DFT results

r²SCAN+U predicts that Ba8V7O22 (space group C2/m) (remark: the magnetic order is undecided) has a net moment of 0.19 μB per atom.
r²SCAN+U gives BiNiO(AsO4) (space group No. 2) an energy of formation of -1.47 eV per atom.
DFT-r2SCAN predicts that SrSi4O9 (space group No. 188) has a calculated band gap of 5.13 eV.
DFT-r2SCAN predicts that YMgAl (space group No. 189) has a density of 3.28 g/cm³, an energy above competing phases of -19 meV/atom, a cohesive energy of 3.51 eV/atom and a states at Fermi level of 0.16 per eV per atom.